TiVO4 [P2_1/m, No. 11], (010)-oriented surface, film thickness 3.7 Å by GGA-PBEsol => ionization potential (IP) 4.81 eV
Ba2Se3 [P-1, No. 2], (010)-oriented surface, film thickness 19.6 Å by r²SCAN => ionization potential (IP) 3.54 eV
Ba2AuSb, thin film exposing the (110) face, roughly 12 angstroms thick, using the ordered phase's crystallographic axes by r²SCAN => ionization potential (IP) 3.07 eV
InPS2Se2 [C2, No. 5], (100)-oriented surface, film thickness 5.9 Å by HSE => ionization potential (IP) 6.18 eV
InBiSe2 [R3m, No. 160], (11-20)-oriented surface, film thickness 6.3 Å by HSE => ionization potential (IP) 4.80 eV
CsMgBr3 [P6_3/mmc, No. 194], (10-10)-oriented surface, film thickness 6.5 Å by MS-PBEl => ionization potential (IP) 5.84 eV
ordered Ga0.4Al0.6As0.2Sb0.8 [Cm, No. 8], (010)-oriented surface, film thickness 8.6 Å by LDA => ionization potential (IP) 5.05 eV
MgInBr3 [Pnma, No. 62], (010)-oriented surface, film thickness 3.9 Å by r2SCAN+rVV10 => ionization potential (IP) 6.47 eV